1. lanthanum dititanate pyrochlore, under biaxial strain of +2% in the (001) plane: PET-OMAD-S (machine-learned potential) energy difference ΔE with respect to the unstrained lattice 6.410 meV/atom, mean biaxial stress (tension positive) 3.167 GPa